First-principles data

Q: What does HSE06-D3(BJ)//r²SCAN+rVV10 give for the etch step (*Si)SiHCl2 + HCl(g) → *SiH + SiHCl3(g) (HCl breaking the last Si-Si back bond) on Si(111) surface with each topmost Si atom bonded to one H atom (1.15 nm² slab model) (remark: its k-points omit Γ, so the gap may be too wide)?
A: The vacuum-aligned lowest unoccupied level of the product slab, free of gaseous products is -3.42 eV.